Calculated properties

## tetragonal Sc6CuAuIn4 (I4/mmm)
HSE12 results
volume: 21.1 A^3/atom